DFT results

Formula  System  Theory  Remark  Result
a-In-Ga-O (cation ratio In:Ga = 1:5)  O atom (neighbours Ga at 1.80 Å (which has 4 O), Ga at 1.84 Å (3 O); 3.26 Å from the defect) at an O vacancy holding one H (charge -1; as H on metal; the missing O was bonded to 1 In and 2 Ga; nearest metals Ga at 1.8 Å, In at 2.1 Å, Ga at 2.1 Å, Ga at 3.4 Å and Ga at 3.6 Å)  r2SCAN meta-GGA  not checked against measurements; a learned potential made the glass; metals trap two of the electrons, and in HSE06 such forms are almost never as stable as charge +1; without the cell's charged background, about 0.2 eV higher per unit of positive charge; with the core hole its sign may differ  O 1s binding energy shift without final-state effects, relative to the O average in the defect-free film -1.07 eV; defect-induced initial-state shift in the O 1s binding energy of the same atom -0.68 eV
a-In-Zn-O (cation ratio In:Zn = 1:3)  O atom (bonded to 2 In and 1 Zn; 2.70 Å from the defect) at an O vacancy holding one H (charge -1; as H on metal; the missing O was bonded to 3 In and 1 Zn; nearest metals In at 1.6 Å, In at 2.0 Å, Zn at 2.3 Å, In at 2.7 Å and In at 3.6 Å)  r2SCAN meta-GGA  not checked against measurements; a learned potential made the glass; it may ionize in a larger cell; metals trap two of the electrons, and in HSE06 such forms are almost never as stable as charge +1; without the cell's charged background, about 0.2 eV higher per unit of positive charge; with the core hole its sign may differ  O 1s binding energy shift without final-state effects, relative to the O average in the defect-free film -0.62 eV; defect-induced initial-state shift in the O 1s binding energy of the same atom -0.17 eV
In-Ga-Zn oxide (amorphous, 3:1:1 metal atomic ratio)  O atom (bonded to 3 In and 1 Ga; 2.77 Å from the defect) at an O vacancy holding one H (charge +1; as H on metal; the missing O was bonded to 4 In; nearest metals In at 2.1 Å, In at 2.2 Å, In at 2.6 Å, In at 2.6 Å and In at 3.7 Å)  r2SCAN meta-GGA  not checked against measurements; a learned potential made the glass; without the cell's charged background, about 0.2 eV higher per unit of positive charge; with the core hole its sign may differ  O 1s binding energy shift without final-state effects, relative to the O average in the defect-free film 0.03 eV; defect-induced initial-state shift in the O 1s binding energy of the same atom -0.03 eV
In-Ga-Zn oxide (amorphous, 4:1:1 metal atomic ratio)  O atom (bonded to 2 In, 1 Ga and 1 Zn; 3.23 Å from the defect) at an O vacancy (charge 0; the missing O was bonded to 2 In and 1 Ga; nearest metals In at 1.3 Å, In at 1.9 Å, Ga at 2.6 Å, Zn at 3.1 Å and In at 3.9 Å)  r2SCAN meta-GGA  not checked against measurements; a learned potential made the glass; with the core hole its sign may differ  O 1s binding energy shift without final-state effects, relative to the O average in the defect-free film 0.23 eV; defect-induced initial-state shift in the O 1s binding energy of the same atom 0.03 eV
amorphous In-Zn oxide (In:Zn = 2:1)  O atom (neighbours In at 2.06 Å (which has 5 O), In at 2.09 Å (6 O), In at 2.15 Å (6 O)), defect-free, quenched sample 7  r2SCAN meta-GGA  not checked against measurements; a learned potential made the glass  O 1s binding energy shift without final-state effects, relative to the O average in the defect-free film -0.17 eV
a-Ga-Zn-O (cation ratio Ga:Zn = 2:1)  O atom (bonded to 3 Ga; 1.65 Å from the defect) at interstitial H (charge -1; as a hydroxyl; nearest metals Ga at 2.2 Å, Ga at 2.2 Å, Zn at 2.4 Å, Ga at 2.9 Å and Ga at 3.1 Å)  r2SCAN meta-GGA  not checked against measurements; a learned potential made the glass; metals trap two of the electrons; without the cell's charged background, about 0.2 eV higher per unit of positive charge; with the core hole its sign may differ  O 1s binding energy shift without final-state effects, relative to the O average in the defect-free film 0.21 eV; defect-induced initial-state shift in the O 1s binding energy of the same atom -0.20 eV
amorphous In-Ga-Zn oxide (In:Ga:Zn = 1:2:1)  O atom (bonded to 2 Ga and 1 Zn; 3.80 Å from the defect) at an O vacancy (charge +2; the missing O was bonded to 2 Ga and 1 Zn; nearest metals Ga at 1.9 Å, Zn at 2.3 Å, Ga at 2.6 Å, Zn at 3.2 Å and Zn at 3.2 Å)  r2SCAN meta-GGA  not checked against measurements; a learned potential made the glass; without the cell's charged background, about 0.2 eV higher per unit of positive charge; with the core hole its sign may differ  O 1s binding energy shift without final-state effects, relative to the O average in the defect-free film 0.14 eV; defect-induced initial-state shift in the O 1s binding energy of the same atom 0.02 eV
a-In-Zn-O (cation ratio In:Zn = 1:2)  O atom (bonded to 1 In and 3 Zn; to 2 In and 2 Zn without the defect; 3.69 Å from the defect) at interstitial H (charge -1; as a hydroxyl; nearest metals Zn at 2.7 Å, In at 2.7 Å, Zn at 2.8 Å, Zn at 3.1 Å and Zn at 3.1 Å)  r2SCAN meta-GGA  not checked against measurements; a learned potential made the glass; it may ionize in a larger cell; metals trap two of the electrons, and in HSE06 such forms are almost never as stable as charge +1; includes a lasting rearrangement of the glass; without the cell's charged background, about 0.2 eV higher per unit of positive charge; with the core hole its sign may differ  O 1s binding energy shift without final-state effects, relative to the O average in the defect-free film -0.47 eV; defect-induced initial-state shift in the O 1s binding energy of the same atom -0.62 eV
In-Ga-Zn oxide (amorphous, 3:1:2 metal atomic ratio)  O atom (bonded to 1 In and 2 Zn; 3.41 Å from the defect) at interstitial H (charge -1; as H on metal; nearest metals In at 1.9 Å, In at 2.0 Å, Zn at 2.3 Å, Zn at 2.8 Å and In at 3.2 Å)  r2SCAN meta-GGA  not checked against measurements; a learned potential made the glass; usually not the lowest form at this charge; without the cell's charged background, about 0.2 eV higher per unit of positive charge; with the core hole its sign may differ  O 1s binding energy shift without final-state effects, relative to the O average in the defect-free film -0.39 eV; defect-induced initial-state shift in the O 1s binding energy of the same atom -0.08 eV
a-Ga-Zn-O (cation ratio Ga:Zn = 1:2)  O atom (bonded to 1 Ga and 3 Zn; 2.91 Å from the defect) at an O vacancy holding one H (charge +1; as H on metal; the missing O was bonded to 1 Ga and 3 Zn; nearest metals Zn at 1.8 Å, Zn at 1.9 Å, Zn at 2.8 Å, Ga at 3.0 Å and Zn at 3.2 Å)  r2SCAN meta-GGA  not checked against measurements; a learned potential made the glass; includes a lasting rearrangement of the glass; without the cell's charged background, about 0.2 eV higher per unit of positive charge; with the core hole its sign may differ  O 1s binding energy shift without final-state effects, relative to the O average in the defect-free film -0.04 eV; defect-induced initial-state shift in the O 1s binding energy of the same atom -0.04 eV
a-In-Zn-O (cation ratio In:Zn = 1:5)  O atom (neighbours Zn at 1.94 Å (which has 4 O), Zn at 1.99 Å (4 O), Zn at 2.10 Å (5 O), In at 2.15 Å (6 O); 3.1 Å from the defect) at an O vacancy (charge +2; the missing O was bonded to 4 Zn; nearest metals Zn at 2.2 Å, Zn at 2.2 Å, Zn at 2.3 Å, Zn at 2.6 Å and In at 2.9 Å)  r2SCAN meta-GGA  not checked against measurements; a learned potential made the glass; without the cell's charged background, about 0.2 eV higher per unit of positive charge; with the core hole its sign may differ  O 1s binding energy shift without final-state effects, relative to the O average in the defect-free film -0.10 eV; defect-induced initial-state shift in the O 1s binding energy of the same atom -0.34 eV
a-In-Zn-O (cation ratio In:Zn = 1:1)  O atom (bonded to 4 In; 3.13 Å from the defect) at an O vacancy holding two H (charge +2; as one H on metal and a hydroxyl; the missing O was bonded to 3 In and 1 Zn; nearest metals Zn at 1.8 Å, In at 2.2 Å, In at 2.3 Å, In at 2.8 Å and In at 3.0 Å)  r2SCAN meta-GGA  not checked against measurements; a learned potential made the glass; without the cell's charged background, about 0.2 eV higher per unit of positive charge; with the core hole its sign may differ  O 1s binding energy shift without final-state effects, relative to the O average in the defect-free film 0.49 eV; defect-induced initial-state shift in the O 1s binding energy of the same atom 0.24 eV